Calculated properties

formula & symmetry & theory & remark & maximum local magnetic moment [Bohr magnetons] & J_s [T] & magnitude of the spin polarization at the Fermi level [%] & FM stabilisation energy against the most favourable competing order [meV per magnetic atom] \\
\hline
Li3Cu2Cr5Se10 & R3m, no. 160 & r2SCAN+rVV10 & the magnetic order is undecided & 3.02 & 0.47 & 90 & 0.0 \\